Relaxed structures from a DFT study of S on Sb's site at the Sb core of the 30° Shockley partial in GaSb (F-43m)

They can include metastable forms and reference structures, such as a clean host or a free molecule. Learned potentials proposed many of the starting structures, and made any amorphous part.

The defect in the dipole's cell (Ga288SSb287, charge -1), relaxed in r2SCAN:
576
Lattice="23.1983 -21.2788 1.0439 21.9976 21.2788 -0.9209 0 0 17.3492" pbc="T T T"
Sb 13.52 10.18 -0.392
Ga 31.102 11.094 -0.31
Sb 18.597 6.622 -0.193
Sb 26.137 6.632 -0.163
Ga 21.107 7.502 -0.157
Ga 28.633 7.521 -0.222
Sb 21.083 10.16 -0.172
Sb 28.61 10.181 -0.225
Ga 23.588 11.04 -0.167
Ga 16.043 11.055 -0.246
Sb 16.073 13.72 -0.22
Ga 26.086 14.582 -0.161
Sb 23.714 3.086 -0.072
Ga 18.66 3.963 -0.11
Ga 26.206 3.976 -0.104
Sb 23.589 13.697 -0.131
Ga 18.594 14.599 -0.142
Sb 26.117 17.235 -0.079
Sb 18.664 17.257 -0.052
Ga 21.185 18.155 -0.024
Sb 21.342 -0.452 0.079
Ga 16.447 0.415 0.074
Ga 23.832 0.432 0.054
Sb 13.98 -0.514 0.167
Ga 13.942 -3.187 0.327
Ga 29.066 -3.098 0.259
Sb 34.231 -3.875 0.428
Ga 11.589 -6.651 0.511
Ga 34.213 -6.561 0.531
S 11.599 -4.178 0.516
Sb 9.087 -7.532 0.642
Ga 6.6 -3.139 0.779
Ga 36.775 -3.036 0.934
Sb 6.647 -0.47 0.937
Ga 4.211 0.477 1.044
Sb 44.596 -0.459 1.178
Ga 42.12 0.447 1.243
Sb 4.561 3.114 1.282
Ga 7.122 3.963 1.346
Sb 36.937 -0.388 1.404
Sb 7.184 6.63 1.463
Ga 37.311 4.062 1.619
Sb 37.349 6.703 1.657
Ga 9.718 7.498 1.68
Ga 12.257 11.099 1.75
Sb 12.367 3.035 1.84
Sb 34.828 3.222 1.822
Ga 32.359 7.565 1.797
Sb 32.338 10.208 1.831
Sb 14.81 6.628 1.865
Sb 29.886 6.638 1.935
Sb 17.312 10.173 1.936
Sb 10.396 -0.694 1.997
Ga 14.867 3.967 1.974
Ga 29.947 3.981 2.001
Sb 22.373 6.621 2.019
Ga 17.326 7.512 1.962
Ga 24.873 7.5 2.007
Sb 24.842 10.154 1.996
Ga 27.339 11.032 1.953
Ga 19.825 11.051 1.994
Sb 19.841 13.711 2.03
Sb 27.323 13.681 1.988
Ga 22.349 14.595 2.05
Sb 32.52 -0.435 2.122
Sb 19.943 3.086 2.079
Sb 27.464 3.088 2.066
Ga 22.444 3.967 2.086
Sb 22.405 17.251 2.139
Ga 24.909 18.151 2.119
Sb 25.132 -0.457 2.211
Ga 20.098 0.439 2.249
Ga 27.624 0.434 2.164
Ga 22.76 -17.268 2.335
Sb 17.605 -0.451 2.304
Ga 12.755 0.443 2.301
Sb 20.258 -18.167 2.375
Sb 22.831 -14.613 2.422
Ga 25.343 -13.729 2.43
Ga 22.832 -6.643 2.437
Sb 22.765 -3.99 2.37
Ga 17.713 -3.1 2.377
Ga 25.27 -3.109 2.372
Ga 17.846 -13.709 2.493
Sb 17.853 -11.061 2.523
Sb 25.369 -11.071 2.463
Ga 20.352 -10.179 2.47
Ga 27.886 -10.193 2.509
Sb 20.33 -7.527 2.457
Sb 27.88 -7.532 2.485
Sb 15.216 -4.034 2.493
Sb 30.353 -3.979 2.47
Ga 32.863 -3.052 2.527
Ga 12.826 -10.177 2.635
Ga 15.325 -6.678 2.55
Ga 30.395 -6.639 2.567
Ga 10.378 -3.284 2.559
Sb 32.943 -11.099 2.672
Sb 12.817 -7.51 2.68
Sb 35.48 -7.499 2.735
Ga 34.809 0.707 2.655
Ga 7.814 -6.73 2.838
Sb 7.871 -4.093 2.861
Ga 38.012 -6.651 2.982
Ga 8.102 0.423 3.001
Sb 38.07 -3.989 3.074
Ga 40.617 -3.123 3.172
Sb 3.048 -0.462 3.217
Ga 0.574 0.455 3.282
Sb 40.888 -0.468 3.397
Ga 38.421 0.399 3.501
Sb 8.436 3.048 3.499
Sb 38.533 3.091 3.729
Ga 36.1 7.587 3.836
Ga 10.997 3.878 3.937
Sb 10.994 6.57 3.88
Sb 13.519 10.179 3.946
Ga 33.623 4.173 3.982
Sb 33.587 6.782 3.978
Ga 13.513 7.499 4.007
Ga 31.087 11.048 4.028
Sb 18.599 6.628 4.147
Ga 28.631 7.513 4.112
Sb 28.594 10.163 4.112
Ga 16.04 11.062 4.093
Sb 16.063 13.73 4.122
Sb 16.156 3.091 4.185
Sb 31.207 3.094 4.152
Ga 18.669 3.972 4.231
Ga 26.204 3.966 4.231
Sb 26.139 6.621 4.172
Ga 21.109 7.508 4.181
Sb 21.088 10.165 4.163
Ga 23.594 11.048 4.169
Sb 23.604 13.706 4.204
Ga 18.585 14.6 4.203
Ga 26.106 14.593 4.176
Sb 26.18 17.251 4.242
Ga 31.276 0.41 4.301
Sb 23.714 3.082 4.262
Sb 18.644 17.258 4.301
Ga 21.162 18.153 4.323
Sb 21.392 -0.454 4.402
Sb 28.806 -0.456 4.386
Ga 16.297 0.449 4.448
Ga 23.879 0.432 4.375
Sb 23.991 -18.163 4.496
Ga 26.514 -17.267 4.505
Ga 21.488 -3.106 4.522
Ga 19.016 -17.272 4.563
Sb 19.08 -14.614 4.641
Sb 26.594 -14.611 4.6
Ga 21.581 -13.726 4.6
Sb 21.598 -11.069 4.634
Ga 24.106 -10.186 4.629
Sb 24.089 -7.531 4.614
Ga 26.601 -6.654 4.639
Ga 19.075 -6.644 4.626
Sb 18.986 -3.994 4.55
Sb 26.541 -3.999 4.562
Ga 29.048 -3.101 4.603
Sb 13.801 -0.482 4.575
Ga 29.122 -13.736 4.665
Sb 29.159 -11.07 4.688
Ga 16.602 -10.186 4.702
Sb 16.585 -7.54 4.704
Ga 14.016 -3.123 4.678
Sb 14.102 -11.05 4.778
Ga 31.684 -10.18 4.815
Sb 31.7 -7.502 4.759
Sb 11.539 -4.005 4.842
Sb 34.25 -3.878 4.762
Ga 11.542 -6.665 4.869
Ga 34.221 -6.563 4.865
Sb 9.069 -7.584 4.985
Ga 6.699 -3.145 5.1
Sb 6.914 -0.483 5.22
Ga 34.898 0.702 5.169
Ga 36.818 -3.079 5.251
Ga 4.411 0.452 5.334
Sb 44.508 -0.458 5.55
Ga 42.03 0.45 5.631
Sb 4.588 3.107 5.609
Sb 37.184 -0.457 5.688
Ga 7.133 3.966 5.665
Sb 7.194 6.634 5.786
Ga 37.336 4.074 5.91
Sb 37.354 6.715 5.982
Ga 9.725 7.5 6.012
Sb 34.871 3.201 6.071
Ga 12.257 11.101 6.087
Sb 12.329 3.027 6.195
Sb 14.8 6.622 6.209
Ga 32.349 7.572 6.183
Sb 32.337 10.207 6.19
Ga 14.847 3.956 6.32
Ga 29.936 3.981 6.301
Sb 29.877 6.636 6.275
Ga 17.32 7.51 6.3
Ga 24.876 7.499 6.34
Sb 17.312 10.171 6.27
Sb 24.839 10.152 6.333
Ga 19.827 11.049 6.33
Ga 27.335 11.027 6.294
Sb 27.323 13.676 6.331
Sb 32.744 -0.377 6.401
Sb 19.953 3.091 6.415
Sb 27.455 3.085 6.407
Ga 22.451 3.969 6.423
Sb 22.376 6.623 6.354
Sb 19.848 13.708 6.362
Ga 22.357 14.596 6.381
Ga 24.935 18.158 6.434
Ga 20.127 0.443 6.547
Ga 27.573 0.431 6.548
Sb 22.426 17.253 6.461
Sb 17.646 -0.455 6.574
Sb 25.095 -0.462 6.578
Sb 20.24 -18.164 6.718
Ga 22.747 -17.266 6.678
Sb 22.753 -3.992 6.706
Ga 17.756 -3.105 6.727
Ga 25.258 -3.113 6.709
Sb 22.824 -14.61 6.762
Ga 17.852 -13.706 6.825
Ga 25.336 -13.72 6.769
Sb 25.368 -11.063 6.8
Ga 20.349 -10.176 6.808
Ga 27.888 -10.184 6.847
Sb 20.324 -7.523 6.799
Sb 27.889 -7.522 6.82
Ga 22.827 -6.645 6.778
Sb 15.28 -4.018 6.824
Sb 30.375 -3.956 6.8
Ga 32.891 -3.013 6.848
Ga 12.576 0.436 6.794
Sb 17.852 -11.059 6.861
Ga 15.321 -6.667 6.874
Ga 30.408 -6.622 6.899
Sb 32.945 -11.099 7.009
Ga 12.844 -10.223 6.967
Sb 12.839 -7.584 6.974
Sb 35.475 -7.498 7.077
Ga 10.298 -3.249 7.138
Ga 7.813 -6.732 7.178
Ga 38.004 -6.647 7.333
Sb 7.82 -4.095 7.266
Sb 38.051 -3.983 7.443
Ga 40.593 -3.111 7.526
Sb 3.106 -0.453 7.477
Ga 7.935 0.483 7.505
Ga 0.628 0.456 7.559
Sb 10.292 -0.662 7.764
Sb 40.764 -0.445 7.794
Ga 38.277 0.496 7.94
Sb 8.388 3.092 7.859
Sb 38.501 3.158 8.081
Sb 10.986 6.582 8.223
Ga 36.105 7.567 8.181
Ga 10.973 3.895 8.286
Ga 33.638 4.007 8.294
Sb 33.622 6.664 8.304
Ga 13.507 7.507 8.347
Sb 13.521 10.185 8.283
Sb 28.589 10.151 8.45
Ga 16.045 11.058 8.429
Ga 31.07 11.06 8.365
Ga 31.404 0.477 8.546
Sb 16.175 3.09 8.518
Sb 31.173 3.119 8.479
Sb 18.606 6.637 8.483
Sb 26.127 6.62 8.512
Ga 21.115 7.512 8.517
Ga 28.621 7.499 8.452
Sb 21.087 10.168 8.503
Ga 23.591 11.046 8.508
Sb 16.075 13.723 8.455
Sb 23.594 13.702 8.544
Ga 18.596 14.601 8.532
Ga 26.092 14.587 8.513
Sb 23.71 3.081 8.603
Ga 18.676 3.984 8.563
Ga 26.201 3.967 8.571
Sb 26.129 17.242 8.595
Sb 18.673 17.259 8.624
Sb 28.911 -0.449 8.684
Ga 23.83 0.429 8.729
Ga 16.463 0.454 8.748
Ga 21.199 18.155 8.655
Sb 24.002 -18.163 8.823
Ga 26.522 -17.267 8.83
Sb 14.021 -0.48 8.85
Sb 21.341 -0.453 8.753
Ga 19.011 -17.266 8.91
Sb 26.598 -14.61 8.927
Ga 21.576 -13.723 8.941
Sb 24.095 -7.527 8.95
Sb 19.003 -3.991 8.907
Sb 26.546 -3.991 8.896
Ga 21.496 -3.104 8.87
Ga 29.059 -3.099 8.933
Sb 19.074 -14.609 8.983
Ga 29.127 -13.742 8.995
Sb 21.598 -11.066 8.972
Sb 29.159 -11.073 9.023
Ga 16.592 -10.189 9.042
Ga 24.107 -10.183 8.968
Sb 16.569 -7.539 9.039
Ga 19.062 -6.643 8.969
Ga 26.608 -6.648 8.974
Ga 14.037 -3.137 8.997
Sb 14.093 -11.065 9.135
Sb 31.694 -7.5 9.097
Sb 34.23 -3.873 9.102
Ga 31.682 -10.178 9.151
Ga 11.602 -6.816 9.184
Ga 34.212 -6.559 9.206
Sb 11.627 -4.205 9.196
Sb 9.078 -7.588 9.318
Ga 6.612 -3.125 9.455
Ga 36.775 -3.035 9.608
Sb 6.648 -0.454 9.612
Ga 4.211 0.48 9.718
Sb 44.598 -0.458 9.853
Ga 42.121 0.447 9.918
Sb 4.555 3.118 9.956
Ga 7.108 3.986 10.021
Sb 36.937 -0.385 10.079
Sb 7.18 6.646 10.137
Ga 37.309 4.069 10.299
Sb 37.344 6.711 10.342
Ga 9.717 7.506 10.355
Ga 12.258 11.102 10.425
Sb 12.365 3.045 10.514
Sb 34.828 3.223 10.498
Sb 14.812 6.637 10.54
Ga 32.356 7.56 10.473
Sb 32.338 10.199 10.502
Ga 14.866 3.977 10.646
Sb 29.884 6.632 10.61
Ga 17.328 7.519 10.637
Sb 17.314 10.178 10.611
Ga 27.337 11.033 10.626
Sb 10.367 -0.668 10.697
Sb 27.462 3.085 10.741
Ga 29.946 3.976 10.677
Sb 22.373 6.623 10.694
Ga 24.873 7.501 10.683
Sb 24.84 10.155 10.672
Ga 19.828 11.056 10.67
Sb 19.844 13.715 10.704
Sb 27.33 13.683 10.66
Ga 22.353 14.598 10.724
Sb 32.52 -0.434 10.796
Ga 27.622 0.431 10.839
Sb 19.946 3.091 10.754
Ga 22.446 3.969 10.761
Sb 22.423 17.254 10.82
Ga 24.935 18.151 10.805
Sb 25.13 -0.459 10.887
Ga 20.1 0.443 10.925
Sb 20.258 -18.167 11.049
Ga 22.76 -17.267 11.009
Sb 22.76 -3.99 11.05
Ga 25.266 -3.111 11.049
Sb 17.613 -0.449 10.974
Ga 12.737 0.448 10.962
Sb 22.831 -14.612 11.095
Ga 25.343 -13.728 11.104
Sb 25.368 -11.071 11.136
Ga 20.348 -10.177 11.146
Sb 20.328 -7.524 11.132
Ga 22.831 -6.643 11.112
Sb 30.351 -3.979 11.143
Ga 17.754 -3.101 11.077
Ga 17.844 -13.708 11.169
Sb 17.849 -11.06 11.199
Ga 27.886 -10.194 11.183
Sb 27.879 -7.533 11.159
Ga 15.316 -6.664 11.218
Ga 30.394 -6.639 11.241
Sb 15.276 -4.014 11.166
Ga 32.862 -3.052 11.201
Sb 32.944 -11.094 11.346
Ga 12.844 -10.22 11.338
Ga 10.333 -3.251 11.323
Ga 34.809 0.708 11.331
Sb 12.835 -7.58 11.368
Sb 35.481 -7.497 11.409
Ga 7.822 -6.721 11.501
Sb 7.848 -4.08 11.566
Ga 38.013 -6.649 11.656
Sb 38.072 -3.988 11.747
Ga 8.106 0.461 11.668
Ga 40.62 -3.123 11.845
Sb 3.052 -0.46 11.894
Ga 0.576 0.454 11.958
Sb 40.89 -0.467 12.072
Ga 38.422 0.399 12.176
Sb 8.42 3.075 12.174
Sb 38.534 3.091 12.404
Ga 36.1 7.587 12.534
Ga 10.986 3.887 12.606
Sb 10.993 6.577 12.554
Sb 13.52 10.183 12.621
Ga 33.623 4.173 12.66
Sb 33.586 6.782 12.656
Ga 13.511 7.503 12.683
Ga 31.087 11.047 12.695
Sb 31.207 3.093 12.829
Sb 18.599 6.629 12.822
Sb 26.139 6.621 12.847
Ga 28.631 7.513 12.785
Sb 21.089 10.167 12.839
Sb 28.594 10.163 12.784
Ga 23.595 11.049 12.845
Ga 16.04 11.064 12.768
Sb 16.064 13.731 12.797
Ga 26.108 14.595 12.846
Sb 16.153 3.092 12.857
Sb 23.713 3.083 12.938
Ga 18.667 3.972 12.905
Ga 26.203 3.966 12.906
Ga 21.108 7.509 12.856
Sb 23.606 13.708 12.879
Ga 18.586 14.601 12.877
Sb 26.198 17.252 12.944
Ga 31.276 0.41 12.977
Sb 18.646 17.259 12.974
Ga 21.164 18.153 12.996
Sb 21.392 -0.454 13.078
Sb 28.806 -0.456 13.062
Ga 16.295 0.449 13.111
Ga 23.88 0.432 13.051
Sb 23.991 -18.164 13.17
Ga 19.017 -17.272 13.238
Ga 26.512 -17.266 13.181
Sb 26.542 -3.999 13.238
Ga 21.495 -3.106 13.214
Sb 13.8 -0.485 13.23
Sb 19.081 -14.614 13.316
Sb 26.594 -14.61 13.275
Ga 21.581 -13.726 13.275
Ga 29.121 -13.734 13.344
Sb 21.598 -11.069 13.309
Ga 24.106 -10.187 13.304
Sb 24.089 -7.531 13.289
Ga 26.602 -6.655 13.314
Ga 19.077 -6.644 13.305
Sb 18.995 -3.993 13.255
Ga 14.016 -3.126 13.326
Ga 29.049 -3.102 13.278
Sb 29.159 -11.068 13.365
Ga 16.601 -10.183 13.381
Sb 16.585 -7.537 13.369
Sb 31.7 -7.501 13.433
Sb 34.251 -3.877 13.435
Sb 14.102 -11.05 13.494
Ga 31.684 -10.178 13.491
Ga 11.543 -6.661 13.517
Ga 34.221 -6.562 13.54
Sb 11.542 -4.002 13.581
Sb 9.071 -7.584 13.651
Ga 6.722 -3.144 13.799
Ga 34.899 0.7 13.845
Ga 36.819 -3.079 13.923
Sb 6.917 -0.482 13.882
Ga 4.414 0.451 14.012
Sb 44.51 -0.458 14.225
Ga 42.032 0.45 14.306
Sb 4.587 3.106 14.284
Ga 7.13 3.966 14.348
Sb 37.185 -0.458 14.361
Sb 7.193 6.633 14.467
Ga 37.339 4.066 14.589
Sb 34.872 3.2 14.746
Sb 37.36 6.706 14.667
Ga 9.725 7.499 14.688
Ga 12.257 11.1 14.763
Sb 12.322 3.026 14.86
Sb 14.798 6.618 14.882
Sb 29.879 6.643 14.95
Ga 32.352 7.577 14.859
Sb 17.31 10.169 14.945
Sb 32.336 10.217 14.862
Ga 14.84 3.95 14.992
Ga 29.937 3.986 14.977
Sb 22.374 6.621 15.029
Ga 17.317 7.506 14.975
Ga 24.875 7.498 15.015
Sb 24.84 10.151 15.009
Ga 19.825 11.047 15.005
Ga 27.337 11.025 14.967
Sb 19.847 13.706 15.037
Sb 27.315 13.673 15.004
Sb 32.745 -0.378 15.076
Sb 19.948 3.087 15.09
Sb 27.457 3.088 15.082
Ga 22.447 3.967 15.098
Ga 22.355 14.595 15.056
Sb 22.419 17.252 15.138
Ga 24.925 18.156 15.113
Sb 17.639 -0.458 15.243
Ga 20.124 0.439 15.222
Ga 27.575 0.433 15.223
Sb 25.098 -0.46 15.253
Sb 20.242 -18.165 15.393
Ga 22.749 -17.267 15.352
Sb 22.826 -14.611 15.436
Ga 25.337 -13.721 15.445
Sb 22.763 -3.993 15.389
Ga 17.73 -3.103 15.423
Ga 25.266 -3.112 15.389
Ga 12.582 0.435 15.443
Ga 17.854 -13.706 15.501
Sb 17.855 -11.058 15.536
Sb 25.37 -11.064 15.474
Ga 20.353 -10.178 15.485
Ga 27.89 -10.185 15.524
Sb 20.328 -7.526 15.475
Sb 27.89 -7.522 15.496
Ga 15.33 -6.671 15.543
Ga 22.83 -6.645 15.454
Sb 15.234 -4.028 15.497
Sb 30.377 -3.957 15.474
Ga 32.893 -3.014 15.522
Ga 30.409 -6.623 15.574
Sb 32.945 -11.1 15.684
Ga 12.828 -10.177 15.672
Sb 12.823 -7.512 15.663
Sb 35.475 -7.499 15.751
Ga 7.804 -6.745 15.838
Ga 10.371 -3.302 15.925
Ga 38.004 -6.647 16.008
Sb 7.861 -4.112 15.978
Sb 38.05 -3.983 16.116
Ga 40.591 -3.112 16.197
Sb 3.106 -0.455 16.153
Ga 7.936 0.445 16.172
Ga 0.629 0.456 16.235
Sb 10.318 -0.693 16.45
Sb 40.766 -0.448 16.468
Sb 8.397 3.061 16.529
Ga 38.278 0.489 16.614
Sb 38.506 3.149 16.756
Sb 10.986 6.574 16.897
Ga 36.103 7.571 16.856
Ga 10.974 3.886 16.959
Ga 33.639 4.008 16.968
Sb 33.623 6.667 16.979
Ga 13.506 7.501 17.021
Ga 31.406 0.478 17.221
Sb 16.154 3.06 17.19
Sb 31.174 3.122 17.153
Sb 28.914 -0.447 17.359
Sb 24.003 -18.163 17.499
Ga 26.524 -17.269 17.506
Ga 21.495 -3.102 17.546
Ga 19.014 -17.268 17.585
Sb 26.6 -14.612 17.604
Ga 21.579 -13.725 17.615
Sb 21.603 -11.068 17.647
Ga 24.111 -10.184 17.643
Sb 24.098 -7.528 17.625
Ga 19.065 -6.646 17.643
Ga 26.611 -6.647 17.649
Sb 18.997 -3.993 17.582
Sb 26.554 -3.99 17.573
Sb 19.077 -14.611 17.657
Ga 29.129 -13.745 17.675
Sb 29.16 -11.076 17.7
Ga 16.597 -10.189 17.716
Sb 16.57 -7.539 17.712
Sb 14.094 -11.054 17.811
Ga 31.683 -10.18 17.826
Sb 31.694 -7.502 17.772
